DD-PBE0 on HSE06 geometries gives vanadium replacing Hf in baddeleyite-type HfO<sub>2</sub> (charge 0, spin 1/2, about C1 symmetry, nucleus: V with 7 O at 1.84 to 2.34 Å, part of the defect and with the most spin) (remark: not checked against measurements) an eQV_zz/h (⁵¹V) of 10.8 MHz.